Computed values

| formula | case | functional | remark | log10 k at 100 °C (high-pressure limit, k in cm³ molecule⁻¹ s⁻¹) | log10 k at 200 °C (high-pressure limit, k in cm³ molecule⁻¹ s⁻¹) | log10 k at 300 °C (high-pressure limit, k in cm³ molecule⁻¹ s⁻¹) | log10 k at 400 °C (high-pressure limit, k in cm³ molecule⁻¹ s⁻¹) |
|---|---|---|---|---|---|---|---|
| gas-phase addition Rh(Me-amd)(CO)₂ + SiH₂Cl₂ = Rh(Me-amd)(SiH₂Cl)Cl(CO)₂ | Me-amd: N,N'-dimethylacetamidinate | transition-state theory with Eckart tunneling on PBE0-D3(BJ)//ωB97X-D3(BJ) | the same calculation in ωB97M-V missed its lab check on rates; a lower saddle may exist; may be far slower at low pressure | -26.4 | -24.1 | -22.6 | -21.6 |
| gas-phase proton-transfer reaction HfI₄ + CH₃SH → Hf(CH₃S)I₃ + HI | - | transition-state theory with Eckart tunneling on CCSD(T)//ωB97X-D3(BJ) | the same calculation in ωB97M-V missed its lab check on rates; its basis overbinds saddles with such heavy atoms, so the barrier is probably too low | -22.6 | -20.7 | -19.5 | -18.5 |
| gas-phase proton-transfer reaction Al(C₂H₅)(CH₃O)₂ + CH₃OH → Al(CH₃O)₃ + C₂H₆ | - | transition-state theory with Eckart tunneling on r²SCAN-D4//ωB97X-D3(BJ) | the same calculation in ωB97M-V missed its lab check on rates; overstated, as the saddle lies below the reactants | -10.6 | -11.4 | -12.0 | -12.3 |
| the gas-phase ligand exchange Pt(CH3)3Cp + Al(CH3)3 → Pt(CH3)4 + Al(CH3)2Cp | - | transition-state theory with Eckart tunneling on PBE0-D3(BJ)//ωB97X-D3(BJ) | not checked against measurements | -25.8 | -22.4 | -20.9 | -20.0 |